Calculations on orthorhombic ordered Hf0.5Zr0.5TaW (Pmma) with LDA (remark: doubtful) yield a density of states N(E) averaged over approximately EF ± 0.4 eV of 0.870 states/eV per atom.
Calculations on rhombohedral Cd3SSe2 (R3) with PBEsol yield a V/N of 27.1 Å3/atom.